First-principles data

We ran PET-OMAD-S (machine-learned potential) on TiSi₂ (titanium disilicide) in I4/mmm and found that its E − E(Fddd) is 196.6 meV per atom.